DFT results

r2SCAN with HSE06 band edges predicts that Ni on AlSb(001) (remark: this method failed a lab check: a barrier's change between two contacts on one III–V crystal; this method failed a lab check: a barrier's change between two nitrides or other such compounds on Si or Ge) has an n-type barrier height of 0.976 eV and a p-type barrier height of 0.595 eV.
r2SCAN+rVV10 with HSE06 band edges gives an Al (110)/InSe (0001) [P-6m2] Schottky contact (remark: this method failed a lab check: a barrier's change between two metals on one substrate) an n-type barrier height of -0.257 eV and a p-type barrier height of 1.36 eV.
r2SCAN+rVV10 with HSE06 band edges gives a NbC (100)/HoAuSn (110) Schottky contact (remark: this method failed a lab check: a barrier's change between two metals on one substrate; 4f levels left out) an n-type barrier height of 0.0689 eV and a p-type barrier height of -0.0287 eV.
r2SCAN+rVV10 with HSE06 band edges predicts that a WSi2 (001)/SrO (100) Schottky contact (remark: this method failed a lab check: a barrier's change between two metals on one substrate) has an n-type barrier height of 1.68 eV and a p-type barrier height of 3.10 eV.
r2SCAN+rVV10 with HSE06 band edges predicts that a WSi2 (001)/BiScO3 (010) Schottky contact (remark: this method failed a lab check: a barrier's change between two metals on one substrate) has an n-type barrier height of 0.789 eV and a p-type barrier height of 2.80 eV.
r2SCAN+rVV10 with HSE06 band edges gives a PtCoO2 (01-12)/BP (111)B Schottky contact (remark: this method failed a lab check: a barrier's change between two metals on one substrate) an n-type barrier height of 1.33 eV and a p-type barrier height of 0.617 eV.
r2SCAN+rVV10 with HSE06 band edges predicts that an In (101)/Al4C3 (0001) Schottky contact (remark: this method failed a lab check: a barrier's change between two metals on one substrate) has an n-type barrier height of 0.490 eV and a p-type barrier height of 1.65 eV.
r2SCAN+rVV10 with HSE06 band edges gives a Pt (100)/Cu2WS4 (001) Schottky contact (remark: this method failed a lab check: a barrier's change between two metals on one substrate) an n-type barrier height of 0.953 eV and a p-type barrier height of 1.35 eV.
r2SCAN+rVV10 with HSE06 band edges gives a film of Ru (0001) on Hf-terminated SrHfO3 (010) an n-type barrier height of 2.55 eV.
r2SCAN with HSE06 band edges predicts that Sn in contact with InGaAs2 (110) (remark: this method failed a lab check: a barrier's change between two contacts on one III–V crystal; this method failed a lab check: a barrier's change between two nitrides or other such compounds on Si or Ge) has an n-type barrier height of -0.106 eV and a p-type barrier height of 0.625 eV.
r2SCAN with HSE06 band edges predicts that Sr5Si3 in contact with SiGe (001) has an n-type barrier height of 0.132 eV and a p-type barrier height of 0.903 eV.
r2SCAN+rVV10 with HSE06 band edges gives a Na (110)/GdVO4 (100) Schottky contact (remark: this method failed a lab check: a barrier's change between two metals on one substrate; 4f levels left out) an n-type barrier height of 0.329 eV and a p-type barrier height of 4.13 eV.